Q: What does r2SCAN+rVV10 give for Zn-doped wurtzite BeO with Zn on 41.7% of cation sites (stress-free, one quasi-random Be28Zn20O48 cell, lowest unconstrained path found for polarization reversal in 48 formula units)?
A: The volume per cation site (at the transition state) is 17.68 Å³, the c/a ratio (at the transition state) is 1.649 and the theoretical band gap (at the transition state) is 3.22 eV.

Q: What does r2SCAN+rVV10 give for ZnO, layered hexagonal, buckling suppressed by constraint, Be dopant on 8.33% of cation sites (clamped to the wurtzite phase's (0001) plane at 0% biaxial strain, one quasi-random Zn44Be4O48 cell)?
A: The volume per cation site is 21.50 Å³, the c/a ratio is 1.546 and the mean in-plane stress (positive if tensile) is -17.2 GPa.

Q: What does r2SCAN+rVV10 give for tetragonal (P42/nmc) Hf0.5Zr0.5O2 with Mg on 6.25% of the cation sites and Ta on 12.5% of the cation sites (stress-free, one quasi-random Hf13Zr13Ta4Mg2O64 cell) (remark: the tetragonal cell is distorted, and is tetragonal only on average)?
A: The volume per cation site is 33.05 Å³.

Q: What does r2SCAN+rVV10 give for Ti-substituted Pca2₁ HfO2, 6.25% of cation sites ((001) film at +2% biaxial strain, one quasi-random Hf30Ti2O64 cell, lowest unconstrained path found for polarization reversal in 32 formula units)?
A: The volume per cation site (at the transition state) is 33.96 Å³ and the theoretical band gap (at the transition state) is 3.49 eV.

Task: estimate the r2SCAN+rVV10 result for P-doped layered hexagonal AlN, held flat, with P on 2.08% of anion sites (stress-free, Al48PN47 cell).
Answer: volume per cation site 19.74 Å³ and c/a ratio 1.264

Q: What does r2SCAN+rVV10 give for wurtzite ZnO doped with Ce (4.17% of cation sites), charge-compensated by cation vacancies (4.17% of cation sites) (stress-free, one quasi-random Zn44Ce2O48 cell)?
A: The volume per cation site is 23.43 Å³, the c/a ratio is 1.626 and the mean internal parameter u is 0.3729.

Task: estimate the r2SCAN+rVV10 result for antipolar orthorhombic Hf0.5Zr0.5O2 (space group Pbca) in which yttrium substitutes for 6.25% of the cations and hydrogen for 3.12% of the anions (stress-free, one quasi-random Hf15Zr15Y2O62H2 cell).
Answer: volume per cation site 33.53 Å³

Task: estimate the r2SCAN+rVV10 result for AlN (wurtzite), Mg content 25% and V content 12.5% of cation sites (stress-free, one quasi-random Al30Mg12V6N48 cell, uniform polarization reversal through the layered hexagonal structure).
Answer: volume per cation site (at the transition state) 20.86 Å³, c/a ratio (at the transition state) 1.329 and theoretical band gap (at the transition state) 0.84 eV

Task: estimate the r2SCAN+rVV10 result for polar orthorhombic (Pca21) ZrO2 with La on 6.25% of the cation sites and Nb on 6.25% of the cation sites ((001) film at +2% biaxial strain, one quasi-random Zr28La2Nb2O64 cell, uniform polarization reversal with oxygen crossing the cation planes, through Pbcm).
Answer: volume per cation site (at the transition state) 34.37 Å³ and theoretical band gap (at the transition state) 3.34 eV